Calculated properties

transition-state theory on ωB97M-V//r2SCAN+rVV10 gives the reaction O-H* + Ru(C6H6)(chd) → O-Ru(chd)(C6H6·H)* (Ru(C6H6)(chd) = (benzene)(1,3-cyclohexadiene)ruthenium) on amorphous HfO2 with 6.7 OH per nm² (1.19 nm² cell, gas at 10 Pa) (remark: r2SCAN+rVV10 missed its lab check on sticking probabilities; a lower path may exist; one patch of a glass that a learned potential made; the product can fall back, so it assumes a further step that takes 1 s; with estimated vibrations) a log₁₀ of the net reaction rate per surface site (s⁻¹) at 150 °C, side reactions ignored of -17.6, a log₁₀ of the net reaction rate per surface site (s⁻¹) at 250 °C, side reactions ignored of -14.1, a log₁₀ of the net reaction rate per surface site (s⁻¹) at 350 °C, side reactions ignored of -14.2 and a log₁₀ of the net reaction rate per surface site (s⁻¹) at 450 °C, side reactions ignored of -14.3.

r2SCAN+rVV10 predicts that a 4-layer stack of BN in Ab Bc Ca Bc stacking (sites lettered from the bottom, anions in capitals) (remark: not checked against measurements) has a valence band edge Ev(K) relative to the vacuum above the top surface of -5.970 eV, a fraction of the VBM probability density in layer 1 from the bottom of 100 %, a fraction of the VBM probability density in layer 2 from the bottom of 0.00 %, a fraction of the VBM probability density in layer 3 from the bottom of 0.00 %, a fraction of the VBM probability density in layer 4 from the bottom of 0.00 % and a M-point conduction-band minimum (CBM) measured from the upper-surface vacuum level of -1.183 eV.

r2SCAN + T-matrix and Boltzmann transport predicts that Er on Ga's site in wurtzite GaN [P63mc] (neutral, 1e20 defects/cm³) (remark: this method missed its lab check) has an average phonon-defect scattering rate at 1 THz of 0.29 ns⁻¹, an average phonon-defect scattering rate at 1.5 THz of 2.2 ns⁻¹, an average phonon-defect scattering rate at 2 THz of 15 ns⁻¹, an average phonon-defect scattering rate at 3 THz of 220 ns⁻¹, an average phonon-defect scattering rate at 4 THz of 61 ns⁻¹ and an average phonon-defect scattering rate at 6 THz of 38 ns⁻¹.

DD-PBE0 on r2SCAN geometries gives an interstitial Co atom in fluorinated silicate glass (SiOF) containing 7% F (charge 0, mean over cells' lowest sites) (remark: not checked against measurements; the glass is a bond-switching model; an electronic state is unsure) a solution energy relative to an isolated Co atom of 0.07 eV.

ωB97X-D3(BJ) predicts that the post-reaction complex of the abstraction InF3 + H → InF2 + HF in the gas phase (doublet) has a distance between the In and F atoms whose bond is broken in the reaction of 2.40 Å, a Mayer bond order of the reaction's scissile In–F bond of 0.25, a H-F bond distance (bond that forms during the reaction) of 0.99 Å and a Mayer bond order of the new H–F bond made by the reaction of 0.78.

r2SCAN+rVV10 gives SiH3 adsorbed at the bare (0001) face of α-Al2O3 (coverage 0.73 per nm², intact) (remark: at best metastable, as a reacted form is lower in r2SCAN+rVV10) a distortion energy of the surface on adsorption of 2.85 eV, an adsorbate deformation energy of 0.02 eV, an adsorbate-surface interaction energy E_int at the adsorbed geometry of -3.89 eV, a nonlocal dispersion contribution to the adsorption energy of -0.22 eV, a ΔE_ZPE on adsorption of 0.16 eV and an ω_max of the adsorbate (harmonic) of 2301 cm-1.

r2SCAN+rVV10 gives a zb-GaN supercell whose cation sublattice is 4.17% zinc and whose anion sublattice is 4.17% oxygen (stress-free, one quasi-random Ga46Zn2N46O2 cell) a mean qB(Ga) of 1.66 e, a mean qB(Zn) of 1.12 e, a mean qB(N) of -1.65 e and a mean qB(O) of -1.33 e.

RPBE at r2SCAN's lattice predicts that titanium replacing silicon complexed with a silicon-on-nitrogen antisite defect (TiSi–SiN) in β-silicon nitride [#176] (charge +3, Cs symmetry, local vibrational mode: the 3rd highest of 4, mostly of atoms other than the defect's Si, in a phonon gap) (remark: its lab check passed, but had no case like this) has a ν_harm of 792 cm-1.

HSE06+rVV10 on r2SCAN+rVV10 geometries gives one Mo atom on free-standing pristine monolayer 1H-MoS2, at 2% biaxial tension (remark: not checked against measurements; assumes that the spin changes freely) a penetration barrier through the sheet from the most stable site of 1.80 eV.

HSE06 (relaxed in HSE06) gives O vacancy in amorphous In–Ga–Zn–O with a cation ratio In:Ga:Zn of 5:1:6 (mean over samples) (remark: a learned potential made the glass; not checked against measurements; the RPA puts such levels lower in energy; some of its traps are shallow in r2SCAN, and may ionise in a larger cell) a thermodynamic (+2/0) level measured downwards from the conduction band minimum, with the site optimized separately for each charge state of -0.37 eV.

rev-vdW-DF2//r2SCAN+rVV10 gives the reaction MoO2Cl2 → MoOCl2* + O* (dissociative adsorption) on Ru(0001) clean surface (1.01 nm² cell) (remark: not checked against measurements) an adsorption energy prior to reaction, negative for binding of -3.12 eV and a best-site reaction energy, separated reactants to product (best of the sites found) of -2.93 eV.

ωB97M-V//ωB97X-D3(BJ) predicts that the gas-phase dissociative electron attachment e⁻ + (COF)2 → CFCFO + O⁻ (parent molecule: oxalyl fluoride) (remark: not checked against measurements; a ground state's spin is unsure) has a thermochemical threshold Eth(0 K) of 6.21 eV.